First-principles data

1. Rb3K9SiTe3F10 (R32), (11-20) surface: DD-RSH-CAM, as a correction to r²SCAN DD-RSH-CAM ionization potential of the most stable surface 3.68 eV, DD-RSH-CAM electron affinity -1.13 eV
2. cesium lead oxide (Cs2Pb2O3) (P-1), (110) surface: DD-RSH-CAM, as a correction to r²SCAN (remark: about 0.6 eV more on a face of like energy) DD-RSH-CAM ionization potential of the most stable surface 4.62 eV, DD-RSH-CAM electron affinity 0.06 eV